Computed values

AlB2-type yttrium disilicide(10-11), 15.7 Å thin film / LDA (remark: doubtful: it includes the strain energy of another functional's geometry) / surface energy per unit area 0.8 J/m2